Computed values

1. PdAuIn₂ (space group Fm3̄m, cubic): PET-OMat-S (machine-learned potential) shear modulus (Hill average) 10.21 GPa, Young's modulus (Hill average) 29.64 GPa, elastic constant C11 119.9 GPa, elastic constant C12 93.59 GPa, elastic constant C44 8.61 GPa, Poisson's ratio (Hill average) 0.452